Calculations on dissolved Ta in NiSi<sub>2</sub> (space group Fm-3m) (element-rich limits at μ<sub>i</sub> = μ<sub>i</sub>(pure element) or where a vacancy formation energy reaches zero, other compounds neglected) with PBEsol on r2SCAN geometries (remark: not checked against measurements; this route is in doubt) yield an equilibrium interstitial diffusion activation energy Q in the Ni-rich limit, measured from its lowest-energy site of 5.19 eV and an equilibrium interstitial diffusion activation energy Q in the Si-rich limit, measured from its lowest-energy site of 5.12 eV.
Calculations on an O atom (neighbours Ga at 1.89 Å (which has 4 O), Zn at 2.07 Å (5 O), Zn at 2.09 Å (4 O), In at 2.20 Å (6 O)) in amorphous mixed oxide of indium, gallium and zinc in the atomic proportions 2:1:3 (pristine structure from quench run 5, 1 eV line broadening, absolute energy scale set by the measured peak of ZnO) with r2SCAN with a full core hole (remark: not checked against measurements; a learned potential made the glass) yield an O K-edge XAS peak cross-section (1st of 2 peaks) of 1.16 Mb and a maximum cross-section σ<sub>max</sub> of O K-edge absorption peak 2 of 2 of 0.96 Mb.
With ωB97M-V//ωB97X-D3(BJ), we obtain for the gas-phase reaction Hf(CH3O)(MeCp)2(CH3) + SiH(NH2)3 → HfH(MeCp)2(CH3) + Si(NH2)3(OCH3) (second reactant: a molecular model of a hydride on nitride; surface modeled: silicon nitride) (remark: not checked against measurements; the saddle lies below the separated products; part of the path wasn't followed, so the barrier may be higher) a ΔH‡ (298 K, singlet, vs. separated reactants) of 11.3 kJ mol⁻¹.
Calculations on the gas-phase ligand exchange Ta((CH3)3CN)(N(CH3)2)3 + Al(CH3)3 → Ta((CH3)3CN)(N(CH3)2)2(CH3) + Al(N(CH3)2)(CH3)2 with ωB97X-D3(BJ) yield an entropy change from separated reactants to the transition state on the singlet potential energy surface at 298 K and 1 bar of -244.7 J/(mol K) and a ΔE<sub>ZPE</sub> (singlet TS minus separated reactants) of 16.0 kJ mol⁻¹.
With unimolecular rate theory on ωB97M(2)//PBE0-D3(BJ), we obtain for gaseous CH2CCHNCH2 (10 Pa in 100 Pa N<sub>2</sub>) (remark: the same calculation in ωB97M-V missed its lab check on main-group rates; faster routes may be missing) a log10 of the upper-bound overall first-order rate of one-step unimolecular decomposition in s⁻¹ at 100 °C of -19.0, a log10 of the upper-bound overall first-order rate of one-step unimolecular decomposition in s⁻¹ at 200 °C of -11.2, a log10 of the upper-bound overall first-order rate of one-step unimolecular decomposition in s⁻¹ at 300 °C of -6.4, a log10 of the upper-bound overall first-order rate of one-step unimolecular decomposition in s⁻¹ at 400 °C of -3.1 and a temperature at which the maximum estimate of the total one-step unimolecular dissociation rate reaches 0.01 s⁻¹ of 445 °C.
Calculations on interstitial W in zinc-blende SiGe (space group F-43m) (an ordered alloy, charge +1, spin 1/2, about C3v symmetry, nucleus: Si with 4 Ge at 2.40 to 2.43 Å and 1 W at 2.52 Å, 2.52 Å from the atom with the most spin) with HSE (remark: sensitive to the k-mesh) yield an integrated spin magnetization in the atom's Voronoi volume of 0.014 electrons, a PAW-sphere s spin population of the atom of -0.006 electrons, a net p-electron spin within the atom's projector augmented-wave sphere of -0.017 electrons and a N<sub>d</sub>↑ − N<sub>d</sub>↓ in the atom's PAW sphere of 0.016 electrons.
With PBE0-D3(BJ)/SMD//B3LYP-D4, we obtain for the aqueous oxidation of the Si-H bond of SiH2(NH2)-H (a cluster model of hydrogen-rich nitride or polysilazane) by HO2⁻ (3 further explicit waters, etchant at 1 mol/L, multistep oxidation) (remark: this method missed its lab check; no saddle was found, so a constrained structure stands in for it) a Gibbs energy of activation Δ‡G for TS1 measured from the isolated reactants (formation of the Si-O bond, 25 °C) of 25.8 kJ mol⁻¹.
With HSE06 on r2SCAN+rVV10 geometries, we obtain for an α-In<sub>2</sub>Se<sub>3</sub>-structured AlGaS<sub>2</sub>Se monolayer ordered S-Al-Se-Ga-S from its bottom face (geometry optimized from a polar guess, CN 4 metal at the bottom and CN 6 metal at the top) (remark: not checked against measurements; another form is lower than the polar one) a computed VBM–CBM gap of 1.8 eV.
Calculations on oxidation of SiH<sub>2</sub>(SiH<sub>3</sub>)-H at its Si-H bond by H<sub>2</sub>O<sub>2</sub> with F⁻ ions in aqueous solution (cluster model of Si) (3 more explicit waters, c(etchant) = 1 mol/L, etchant preassembled, oxidation in multiple steps) with PBE0-D3(BJ)/SMD//B3LYP-D4 (remark: this method missed its lab check) yield a ΔG of the reactant complex vs. separated reactants (25 °C) of 26.3 kJ mol⁻¹, a Gibbs energy of activation Δ‡G for TS1 measured from the isolated reactants (formation of the Si-F bond, 25 °C) of 61.2 kJ mol⁻¹, a free energy of the adduct intermediate relative to the isolated reactants at 25 °C of 57.5 kJ mol⁻¹, a free energy of the second transition state (H–O bond forming, Si–H and O–O bonds breaking, hydrogen transfer) with respect to the isolated reactants at 25 °C of 110.3 kJ mol⁻¹ and a free energy of the product complex with respect to the isolated reactants at 25 °C of -389.8 kJ mol⁻¹.
Calculations on wurtzite Al<sub>0.75</sub>Sc<sub>0.25</sub>N with 4.17% Mg and 4.17% Si on the cation sublattice (zero pressure, one Al<sub>32</sub>Sc<sub>12</sub>Si<sub>2</sub>Mg<sub>2</sub>N<sub>48</sub> SQS) with HSE06 on r2SCAN+rVV10 geometries (remark: this method missed its lab check) yield a computed VBM–CBM gap (counting any defect levels) of 4.4 eV.
With LAK on r2SCAN geometries, we obtain for an O atom (neighbours In at 2.05 Å (which has 6 O), In at 2.10 Å (5 O), In at 2.10 Å (5 O); 2.07 Å from the defect) at an O vacancy (charge +2; the missing O was bonded to 3 In; nearest metals In at 1.8 Å, In at 2.4 Å, In at 2.5 Å, In at 3.2 Å and In at 3.3 Å) in amorphous mixed oxide of indium, gallium and zinc in the atomic proportions 10:1:1 (remark: such values missed their lab check; a learned potential made the glass; the sign means little, as η is near 1) a NQCC C_Q for ¹⁷O of 3.84 MHz and an electric-field-gradient (EFG) asymmetry η of 0.94.
Calculations on H elimination from adsorbed SiH<sub>4</sub> to adsorbed SiH<sub>3</sub> on Si-terminated PtSi(011) (lattice axes b < a < c) carrying 5.7 F/nm² (supercell area of 1.58 nm²) with rev-vdW-DF2 (remark: the layer has a lower arrangement that the search missed; the surface itself rearranges; counts from the reactant's rearranged layer) yield a r(Si···H) of the scissile bond in the transition structure of 2.10 Å, a magnitude of the imaginary frequency at the transition state in the rigid-slab approximation of 174 cm^-1, a net Bader charge of the adsorbate at the transition state of 0.42 e and a ΔZPE‡ (forward) of -0.02 eV.
With PBEsol ΔSCF on r2SCAN+rVV10 geometries, we obtain for a W atom (in F5W; bonded to 5 F, and to As of the surface) of the adsorbed product of the step WF6 → WF5* + F* on bare InAs(110) (coverage 0.64 per nm²) (remark: its lab check passed, but had no case like this; its calibration, in a metal, may not carry over; the product may have lower forms; less sure, as electrons probably drifted into a level that the hole pulls down; less sure for a transition metal in a compound) a W 4f7/2 binding energy (referenced to the vacuum level of the adsorbate-free surface, calibrated to one measured line) of 39.58 eV.
With HSE06 ΔSCF, we obtain for a Ge atom (bonded to 4 Si at 2.41 to 2.70 Å; 2.1 Å from the defect's centre; 7.4 Å into the Si0.75Ge0.25 from the interface) at a Ge vacancy (charge -2; 6.3 Å into the Si0.75Ge0.25 from the interface) in a stack of SiO<sub>2</sub>-capped Si<sub>0.75</sub>Ge<sub>0.25</sub>(001) pseudomorphically strained to silicon (remark: atoms' shifts narrowly missed their lab check; one small model of the interface; the alloy is an ordered stand-in) an E<sub>B</sub>(Ge 2p, with defect) − E<sub>B</sub>(Ge 2p, same atom without defect) of -1.09 eV.
With HSE06 (relaxed in HSE06), we obtain for Cl-doped amorphous In-Zn-O (one Cl_O, In:Zn = 1:2) (per-site values, averaged) (remark: a learned potential made the glass; not checked against measurements; the sites that gave a value needn't be typical; some of the neutral vacancies are shallow in r2SCAN, and may ionise in a larger cell) a Fermi level, counted upwards from the conduction band minimum, at which the ion takes two electrons and parts into a neutral O vacancy and a distant ion (charge +1) of 0.51 eV.
With RPBE//rev-vdW-DF2, we obtain for the reaction Rh(EtCp)(cod)* → Rh(cyclo[CH2CH2CHCHCH2CHCHCH])(EtCp)* + H* on Rh(111) precovered with 7.6 O per nm² (1.57 nm² cell, cod: 1,5-cyclooctadiene) (remark: includes a transfer of charge that depends on the cell, and is probably overstated; the layer has a lower arrangement that the search missed; the layer rearranges into a higher form than its reference, and a lower one may exist; the search may have missed a lower arrangement of the layer; the reactant is unbound in this method, so this means little) a barrier height from the adsorbed reactant to the transition state of 1.66 eV.
Calculations on a free-standing 1.48 nm thick (110) film of OsAl (space group Pm-3m) (7 atomic layers, 300 K, current along [1-10]) with r²SCAN (remark: not checked against measurements) yield a width-normalized ballistic conductance of 18.0 G₀/nm, a ballistic conductance per unit cross-sectional area of 0.942 ×10¹⁵ S/m², a ballistic conductance per area normalized to the bulk value of 0.694 and a conductivity relative to bulk at the same constant relaxation time of 0.535.
Calculations on wurtzite AlN with Hf on 6.25% of the cation sites and compensating vacancies on 2.08% of the cation sites ((0001) film at +2% biaxial strain, one quasi-random Al44Hf3N48 cell, uniform polarization reversal through the layered hexagonal structure) with r2SCAN+rVV10 yield a mean anion displacement relative to the cations of 1.071 Å and an effective charge per anion over the polarisation reversal path of -3.01 e.
Calculations on the P vacancy-H complex in the near-interface region of Al<sub>2</sub>O<sub>3</sub> on In-terminated (001) InP (interface 1 (cation-terminated upper (001) face of InP under Al<sub>2</sub>O<sub>3</sub>), 2.0 Å into InP) with HISS (remark: one site in one model; shallow levels aren't counted; the passivant doesn't stay bonded at the defect; includes a wider rearrangement of the stack; its depth differs with its charge) yield an equilibrium charge state with E<sub>F</sub> = E<sub>VBM</sub> of InP of 2 e and a stable charge state at the CBM of InP of 0.00 e.
With r2SCAN+rVV10, we obtain for a 6-atom Fe cluster on monolayer MoTe2 (lowest heaped or upright form) a min. d(Fe–Fe), intracluster of 2.30 Å, a d<sub>min</sub>(Te_surf) of 2.52 Å, a total Bader charge of the cluster of 0.68 e, a m<sub>s</sub> of the cluster (Hirshfeld, net) of 17.9 μ_B and an adhesion energy relative to the free cluster frozen in its supported geometry (positive = bound) of 2.89 eV.
Calculations on C on O's site next to F on O's site in HfZrO4 (space group Pc) (polar orthorhombic phase, Hf and Zr in alternate (001) planes, charge 0, spin 1/2, on the O site with 1 Hf and 2 Zr at a mean 2.11 Å and the O site with 2 Hf and 2 Zr at a mean 2.19 Å, about C1 symmetry, nucleus: O with 2 Hf at 2.07 to 2.12 Å and 1 Zr at 2.14 Å, 4.3 Å from the atom with the most spin) with HSE (remark: this charge is never the stable one) yield a net p-electron spin within the atom's projector augmented-wave sphere of 0.015 electrons.
Calculations on a pair made of O-site C and a Cu interstitial in α-Al<sub>2</sub>O<sub>3</sub> (space group R-3c) (lowest formation energy configuration for each q) with HSE (remark: the spin is unsure; the supercell may bias an open shell's anisotropy; not checked against measurements) yield a minimum principal component of the elastic dipole tensor, charge state +1, Fermi level at the valence band maximum (positive for expansion) of 14.0 eV, an intermediate principal value of the elastic dipole tensor (positive = expansive) for charge state +1, Fermi level at the VBM of 16.1 eV and a most positive principal value of the elastic dipole tensor for charge state +1, Fermi level pinned at the VBM (positive for an expansive defect) of 40.6 eV.
With HSE06 on r2SCAN geometries, we obtain for an O atom (bonded to 4 In at 2.10 to 2.28 Å) in amorphous In-Zn-O with In:Zn = 5:1 (quenched, defect-free, sample ID 6) (remark: such values missed their lab check; a learned potential made the glass) a NQCC C_Q for ¹⁷O of 4.07 MHz.
With TASK, we obtain for O interstitial close to the Si(001)/HfO<sub>2</sub> interface (0.7 Å into the Si from interface 1, the upper (001) face of Si against HfO2, bonded to 2 Si at charge 0, bonded to 1 Hf + 2 Si at charge -2) (remark: one site in one model; shallow levels aren't counted) a stable defect charge state q from VBM to CBM of Si of 0.00 e.